Simulation summary

r²SCAN on r²SCAN+rVV10 geometries gives an O atom (in C6H15O3Si; bonded to C and Si; one of 2 alike) of reacted Si(OEt)4 (split into C6H15O3Si (on O and Zn) and C2H5O (on Zn)) on clean surface of InGaZnO₄ in the amorphous phase (at a coverage of 0.86/nm²) (remark: one small patch, and a learned potential made the glass; other products may be lower) a Bader effective charge of oxygen in the ground state of -1.40 e, a final-state Bader charge of O, including the core-hole charge of -0.78 e, a gain in QTAIM electron population of the adsorbate due to the core hole (exaggerates the charge transfer) of 0.13 and a difference between the highest and lowest initial-state O 1s shifts of like atoms of 0.22 eV.
DFT (PBEsol) gives the band of the symmetric C-H stretch of CH2 bonded to two C (one mode per cell) at the reacting site after the step O-H* + Ru(EtCp)(dmpd) → O-Ru(EtCp)* + Hdmpd (dmpd = 2,4-dimethylpentadienyl) on SiO₂(101) (α-cristobalite, 4.9 single silanols/nm²) (1.6 nm² supercell) (remark: not checked against measurements; the product may have lower forms; rough, from few k-points) an IR intensity per cell summed over both in-plane directions of 4.2 km/mol.